DFT results

| compound | functional | relative energy (starting structure = 0) [eV] |
|---|---|---|
| Si: the Si(001) surface with 1 Cl and 2 F added, and 1 Si removed, structure 5e0a46 | r2SCAN | -0.08 |